{"compound": "monoclinic HfO2", "space_group": "P21/c", "system": "Al on Hf's site next to Si on Hf's site, charge 0, spin 1/2, about C1 symmetry, nucleus: Hf with 7 O at 2.02 to 2.29 Å, 2.15 Å from the atom with the most spin", "method": "r2SCAN on HSE06 geometries", "remark": "a lower, rearranged state exists; the isotropic part lacks core polarization", "¹⁷⁷Hf Fermi contact hyperfine interaction [MHz]": -11.8, "axial part (A∥ − A_iso)/2 of the ¹⁷⁷Hf hyperfine tensor [MHz]": 1.28}